Formula, Space group, Functional, Remark, Energy relative to the I4mm ordering with 40% unlike pairs [meV/atom]
HfTa2Nb2N5, Amm2, GGA-PBEsol, doubtful, 9.393
PbMgCdSn2S5, Amm2, GGA-PBEsol, doubtful: it includes the strain energy of another functional's geometry, 1.251